Computed values

r²SCAN gives the (100) surface of Pb3SnSe4 [I4/mmm] (9.1 Å film) an ionization energy of 4.3 eV.
r²SCAN predicts that LiCaSn [P-6m2, no. 187] has a volume of 25 Å³/atom.
r²SCAN predicts that Hf2SiAsTe2 [P-4m2] has a density of states within about 0.2 eV of the Fermi level of 0.215 states/eV per atom.
r²SCAN gives Sr2CoTcO6 [I4/m, no. 87] (remark: not the ground state) a net magnetic moment of 0.2 μB/atom.
r2SCAN+SOC gives neutral platinum on the aluminum site (Pt_Al) (5-fold site) in SrPtAl6 [P4/mmm, no. 123] (32-atom host supercell) a density of states within about 0.4 eV of the Fermi level of 0.307 states/eV per atom.
r²SCAN predicts that phosphorus substituting for aluminum (P_Al) in RuAl2 [Fddd, no. 70] (1 in every 32 substituted) has a lattice constant a of 4.698 Å, a lattice constant b of 7.980 Å, a lattice constant c of 8.784 Å, a mean distance from the doped site to its 10 nearest neighbours of 2.607 Å and a change in volume per atom of -0.174 %.
HSE06 predicts that MnFe3Ni2(110) [P4mm, no. 99] (film 6.0 angstroms in thickness) (remark: doubtful: it includes the strain energy of another functional's geometry) has a surface energy of 1.8 J/m2.
rVV10 gives an isolated sheet of Zr2VTe6 [C2/m, no. 12] (2 layers thick) a work function of 5.2 eV.